crystal & symmetry & system & method & remark & top zone-centre optical mode [cm-1] \\
\hline
KAuI2 & P63/mmc & - & PET-MAD-S 1.6 (machine-learned potential) & doubtful: it relaxed to a cell whose proportions differ from the given one's by over 8%; without LO-TO splitting & 202 \\
C15 TaV2 & Fd-3m & -1.6% biaxial strain in the (111) plane & HISS & without LO-TO splitting & 319 \\
Na$_3$Li$_3$TePo$_2$ & Imm2, no. 44 & - & r²SCAN & without LO-TO splitting & 261 \\
Ca2MgRh2 & Immm & - & HSE & without LO-TO splitting & 301 \\